Calculated properties

crystal & symmetry & case & method & remark & result \\
\hline
C2 N4 V3 Zr3 & P3m1 & - & r2SCAN & - & density 6.644 g/cm3; average nearest-neighbor distance ⟨dNN⟩ 2.162 Å; a 3.119 Å; c 15.03 Å; mean distance between the zirconium site and the 6 closest atoms 2.259 Å \\
Al1 In1 N5 Sc3 & R3m & - & PBEsol & - & min. optical phonon freq. at Γ (imag. as negative) 101.7 cm^-1; mean high-frequency relative permittivity 9.029; lattice thermal conductivity at 300 K, averaged over x, y and z 9.642 W m-1 K-1; in-plane (⊥ c) lattice thermal conductivity at 300 K 11.00 W m-1 K-1; lattice thermal conductivity in the c direction at 300 K 6.931 W m-1 K-1; isotopically pure lattice thermal conductivity κ_pure at 300 K, averaged over x, y and z 9.648 W m-1 K-1 \\
Bi2 Ge1 Se1 Te3 & R3m & +2.4% biaxial strain in the (11-20) plane & rVV10 & without LO-TO splitting & ω_max(Γ) 165 cm^-1 \\
Ta4Cr & R-3m & - & r2SCAN & - & density 15.40 g/cm3; average nearest-neighbor distance ⟨dNN⟩ 2.719 Å; a 4.556 Å; c 13.96 Å; mean distance between the chromium site and the 8 closest atoms 2.746 Å \\
Cl2 F2 Pd1 Rb2 & Pmm2 & - & LAK & - & calculated lowest direct band-gap energy E_dir 2.045 eV \\
Mo1 N1 Zr1 & P4/nmm & +0.5% uniaxial strain along [110] & r2SCAN & - & average lateral strain -0.116 % \\
Ga2SiSe & I-42d & +0.5% biaxial strain in the (100) plane & r2SCAN+D3(BJ) & - & mean high-frequency relative permittivity 11.08; directionally averaged long-wavelength refractive index 3.329 \\
LaAuZnAl2 & I-4m2 & - & SOGGA & - & N(E) within ~0.2 eV of EF 0.403 states/eV per atom \\
Ca2 N3 Ta1 & C2/c & - & mBEEF & - & calculated lowest direct band-gap energy E_dir 2.215 eV \\
Cu1 In1 Se4 Si1 & I-4 & - & r2SCAN & without LO-TO splitting & ω_max(Γ) 415 cm^-1 \\
Ge1 Se4 Sn1 & C2/m & -0.75% biaxial strain in the (100) plane & r2SCAN+D3(BJ) & - & energy difference ΔE with respect to the unstrained lattice 1.296 meV/atom; direction-averaged in-plane stress σip (positive for tension) -1.134 GPa \\
Al3 Cu2 Rh1 Zr3 & P-62m & - & PBEsol & - & V/N 16.5 Å³ per atom \\